(101) surface of α-cristobalite SiO2 with 4.9 Q³ silanols/nm², band of the umbrella of CH3 bonded to C (one mode per cell) at the reacting site before the step O-Hf(NEtMe)(OH)2* + H2O → O-Hf(OH)3* + HNEtMe (earlier: Hf(NEtMe)4 binds at O-H and loses NEtMe as HNEtMe, then H2O replaces the grafted group's NEtMe with OH, releasing HNEtMe (twice)), in-plane cell area of 1.6 nm² / PBEsol (remark: not checked against measurements; rough, from few k-points) / IR intensity per cell summed over both in-plane directions 21 km/mol
rearranged surface-fluorinated m-HfO2(-111) slab bearing F, with HF adsorbed at an areal density of 0.8 nm⁻², reaction HF(g) → HF(surface, split or whole), surface area of 1.31 nm² per cell / r2SCAN+rVV10 (remark: not checked against measurements; a rebuilt layer, which a real surface needn't reach) / integral reaction energy at this coverage, averaged from zero coverage -1.13 eV